Calculated properties

We ran PBEsol on HSE06 geometries on the titanium-yttrium pair (Ti_Hf–Y_Hf) in ordered Hf0.5Zr0.5O2 (Pc) (polar orthorhombic phase, Hf and Zr in alternate (001) planes, charge 0, spin 1/2, about C1 symmetry, nucleus: Hf with 7 O at 2.09 to 2.21 Å, 2.13 Å from the atom with the most spin) (remark: a lower, rearranged state exists) and found that its Voronoi atomic spin population ρ is -0.006 electrons.